| Crystal | Space group | Theory | r2SCAN band gap with spin-orbit coupling [eV] |
|---|---|---|---|
| thallium indium tin bromide TlInSn₂Br₆ | R3, No. 146 | r²SCAN + spin-orbit coupling | 2.72 |
| Ag2SiAs2 | I-42d | r²SCAN + spin-orbit coupling | 0.34 |
| rubidium mercury iodide RbHgI | P4/nmm, No. 129 | r²SCAN + spin-orbit coupling | 1.74 |
| cesium zinc oxide Cs₂ZnO₂ | P2₁/c, No. 14 | r²SCAN + spin-orbit coupling | 2.23 |
| As1 F6 Rb1 | R3̄m, No. 166 | r²SCAN + spin-orbit coupling | 6.58 |
| Ge2 Nb1 O8 Y1 | I4̄m2, No. 119 | r²SCAN + spin-orbit coupling | 3.37 |
| C₄H₁₁GaN₂S₂ | P2₁/c, No. 14 | r²SCAN + spin-orbit coupling | 4.08 |
| C₁₅H₂₂O₂ | P2₁, No. 4 | r²SCAN + spin-orbit coupling | 3.01 |
| C₁₂H₂₀AuF₆N₄Sb | P1̄, No. 2 | r²SCAN + spin-orbit coupling | 3.42 |
| O1 S1 Y1 | Cmce, No. 64 | r²SCAN + spin-orbit coupling | 1.53 |
| Sr(H2SO4)(HSO4)2 | P-1 | r²SCAN + spin-orbit coupling | 6.87 |
| K2ThSe3 | C2/m | r²SCAN + spin-orbit coupling | 2.96 |
| Ga6 Ge1 Te10 | C2, No. 5 | r²SCAN + spin-orbit coupling | 0.91 |
| potassium silver oxide K₃AgO₂ | Pnnm, No. 58 | r²SCAN + spin-orbit coupling | 2.11 |
| K2ZrAs2O6 | P-3m1 | r²SCAN + spin-orbit coupling | 3.89 |
| B1 Li3 S3 | Pnma, No. 62 | r²SCAN + spin-orbit coupling | 3.47 |